Simulation summary

Calculations on ordered ZrSe0.25S0.75 (space group I4mm) with DFT-PBEsol (remark: doubtful) yield an E_mix (ref. ZrS and ZrSe, both P4/nmm) of 22.13 meV atom⁻¹.